r²SCAN run on (101) V3W2Al surface (P4/mmm), thickness t = 11.7 Å finished: mean nearest-neighbor separation = 2.564 Å, slab thickness d between the centres of the outermost atoms = 10.46 Å, closest atom–atom distance = 2.435 Å
GGA-PBEsol run on (110) VWFe2 surface (P4/mmm), thickness t = 7.8 Å finished: mean nearest-neighbor separation = 2.392 Å, slab thickness d between the centres of the outermost atoms = 6.143 Å, closest atom–atom distance = 2.281 Å
HSE run on BTO (BaTiO3) (C2/m), (001) slab, thickness t = 6.0 Å finished: mean nearest-neighbor separation = 1.971 Å, slab thickness d between the centres of the outermost atoms = 4.761 Å, closest atom–atom distance = 1.694 Å
r²SCAN run on (001) Ti3MoPt surface (Cmcm), thickness t = 4.4 Å finished: mean nearest-neighbor separation = 2.518 Å, slab thickness d between the centres of the outermost atoms = 2.085 Å, closest atom–atom distance = 2.502 Å